Simulation summary

Crystal	System	Functional	Remark	A$_{iso}$(⁶⁷Zn) [MHz]	Principal value of A(⁶⁷Zn) with the smallest magnitude [MHz]	⁶⁷Zn hyperfine coupling A$_{yy}$ (intermediate-magnitude principal value) [MHz]	⁶⁷Zn hyperfine coupling A$_{zz}$ (largest-magnitude principal value) [MHz]
amorphous In-Ga-Zn-O (In:Ga:Zn = 1:2:1)	Zn atom (neighbours O at 1.94, 2.01, 2.05 and 2.19 Å; H at 1.78 Å; nearest metal Ga at 2.90 Å; 1.78 Å from the defect) at interstitial H (charge 0; as H on metal; nearest metals Zn at 1.8 Å, Ga at 2.2 Å, In at 3.2 Å, In at 3.3 Å and Ga at 3.3 Å)	LAK on r2SCAN geometries	a learned potential made the glass; the structure isn't a minimum in HSE06; the isotropic part lacks core polarization; this form is never the stable one in HSE06	-52.9	-38.2	-54.1	-66.5
low-density non-crystalline InGaZnO$_4$ (mass density 5.53 g/cm³)	Zn atom (neighbours O at 1.91, 1.99 and 1.99 Å; nearest metal Zn at 2.79 Å; 2.22 Å from the defect) at an O vacancy (charge +1; the missing O was bonded to 3 In and 1 Zn; nearest metals In at 1.9 Å, Zn at 2.2 Å, In at 2.5 Å, In at 2.8 Å and In at 2.9 Å)	LAK on r2SCAN geometries	not checked against measurements; a learned potential made the glass; the isotropic part lacks core polarization; this form is never the stable one in HSE06	170	158	163	189
amorphous Ga-Zn oxide (Ga:Zn = 1:1)	Zn atom (neighbours O at 1.89, 1.90, 1.95 and 2.34 Å; nearest metal Zn at 3.05 Å; 4.89 Å from the defect) at an O vacancy (charge +1; the missing O was bonded to 2 Ga and 2 Zn; nearest metals Zn at 1.9 Å, Ga at 2.0 Å, Ga at 2.5 Å, Zn at 2.6 Å and Zn at 3.1 Å)	HSE06 on r2SCAN geometries	not checked against measurements; a learned potential made the glass; the isotropic part lacks core polarization; this form is never the stable one in HSE06	12.3	11.7	11.9	13.4
amorphous oxide of In and Zn in the atomic ratio 1:2	Zn atom (neighbours O at 1.88, 1.92 and 1.92 Å; nearest metal Zn at 3.05 Å; 2.42 Å from the defect) at an O vacancy (charge +1; the missing O was bonded to 1 In and 3 Zn; nearest metals In at 2.2 Å, Zn at 2.4 Å, Zn at 2.5 Å, Zn at 2.6 Å and Zn at 3.3 Å)	HSE06 on r2SCAN geometries	not checked against measurements; a learned potential made the glass; the structure isn't a minimum in HSE06; it may ionize in a larger cell; the isotropic part lacks core polarization; this form is never the stable one in HSE06	15.5	12.6	13.4	20.7
amorphous In-Ga-Zn-O (In:Ga:Zn = 1:3:6)	Zn atom (neighbours O at 1.88, 1.96, 2.03 and 2.06 Å; nearest metal Zn at 2.80 Å; 2.29 Å from the defect) at an O vacancy (charge +1; the missing O was bonded to 1 Ga and 3 Zn; nearest metals Zn at 1.8 Å, Zn at 2.1 Å, Zn at 2.3 Å, Ga at 2.7 Å and Zn at 2.9 Å)	r²SCAN	not checked against measurements; a learned potential made the glass; the isotropic part lacks core polarization; this form is never the stable one in HSE06	-4.5	-3.7	-4.4	-5.3
amorphous Ga-Zn oxide (Ga:Zn = 1:5)	Zn atom (neighbours O at 1.93, 2.01, 2.14 and 2.18 Å; nearest metal Zn at 2.96 Å; 2.03 Å from the defect) at an O vacancy (charge +1; the missing O was bonded to 4 Zn; nearest metals Zn at 2.0 Å, Zn at 2.0 Å, Zn at 2.1 Å, Zn at 2.2 Å and Zn at 2.8 Å)	HSE06 on r2SCAN geometries	not checked against measurements; a learned potential made the glass; it may ionize in a larger cell; the isotropic part lacks core polarization; this form is never the stable one in HSE06	21.6	19.1	20.6	25.1
amorphous oxide of Ga and Zn in the atomic ratio 2:1	Zn atom (neighbours O at 1.91, 1.94, 1.97 and 2.02 Å; nearest metal Ga at 2.97 Å; 4.32 Å from the defect) at an O vacancy (charge +1; the missing O was bonded to 2 Ga and 1 Zn; nearest metals Ga at 1.8 Å, Zn at 2.4 Å, Ga at 3.0 Å, Ga at 3.1 Å and Ga at 3.2 Å)	LAK on r2SCAN geometries	not checked against measurements; a learned potential made the glass; the isotropic part lacks core polarization; this form is never the stable one in HSE06	7.7	6.9	7.2	9.1
amorphous In-Ga-Zn-O (In:Ga:Zn = 2:1:3)	Zn atom (neighbours O at 1.89, 1.94 and 1.96 Å; nearest metal In at 2.97 Å; 1.82 Å from the defect) at an O vacancy (charge +1; the missing O was bonded to 2 In and 2 Zn; nearest metals In at 1.8 Å, Zn at 1.8 Å, Zn at 2.4 Å, In at 2.4 Å and Zn at 3.7 Å)	HSE06 on r2SCAN geometries	not checked against measurements; a learned potential made the glass; it may ionize in a larger cell; the isotropic part lacks core polarization; this form is never the stable one in HSE06	75.1	66.5	68.0	90.7
amorphous In-Ga-Zn-O (In:Ga:Zn = 1:3:2)	Zn atom (neighbours O at 1.89, 1.92 and 2.09 Å; nearest metal Ga at 2.92 Å; 2.3 Å from the defect) at an O vacancy (charge +1; the missing O was bonded to 2 In and 2 Zn; nearest metals In at 1.9 Å, In at 2.3 Å, Zn at 2.3 Å, Zn at 2.4 Å and Zn at 3.4 Å)	HSE06 on r2SCAN geometries	not checked against measurements; a learned potential made the glass; the isotropic part lacks core polarization; this form is never the stable one in HSE06	71.7	67.6	69.4	78.1
amorphous In-Ga-Zn-O (In:Ga:Zn = 5:1:6)	Zn atom (neighbours O at 1.96, 1.97, 1.97 and 2.14 Å; H at 1.73 Å; nearest metal Zn at 2.65 Å; 1.73 Å from the defect) at interstitial H (charge 0; as H on metal; nearest metals Zn at 1.7 Å, Zn at 1.7 Å, In at 3.0 Å, Ga at 3.3 Å and Zn at 3.7 Å)	LAK on r2SCAN geometries	a learned potential made the glass; the structure isn't a minimum in HSE06; the isotropic part lacks core polarization; this form is never the stable one in HSE06	-42.9	-24.0	-43.4	-61.4
amorphous oxide of In and Zn in the atomic ratio 2:1	Zn atom (neighbours O at 1.94, 2.01, 2.02 and 2.07 Å; H at 1.72 Å; nearest metal Zn at 2.99 Å; 1.72 Å from the defect) at interstitial H (charge 0; as H on metal; nearest metals Zn at 1.7 Å, Zn at 2.4 Å, In at 2.8 Å, In at 3.1 Å and Zn at 3.2 Å)	HSE06 on r2SCAN geometries	a learned potential made the glass; the structure isn't a minimum in HSE06; the isotropic part lacks core polarization; this form is never the stable one in HSE06	-23.5	-4.9	-27.7	-38.0
amorphous oxide of Ga and Zn in the atomic ratio 1:2	Zn atom (neighbours O at 1.96, 1.98, 2.00 and 2.21 Å; nearest metal Ga at 2.88 Å; 2.46 Å from the defect) at an O vacancy (charge +1; the missing O was bonded to 2 Ga and 1 Zn; nearest metals Ga at 1.7 Å, Zn at 1.9 Å, Zn at 2.5 Å, Ga at 3.2 Å and Zn at 3.6 Å)	HSE06 on r2SCAN geometries	not checked against measurements; a learned potential made the glass; the isotropic part lacks core polarization; this form is never the stable one in HSE06	11.6	9.9	10.3	14.5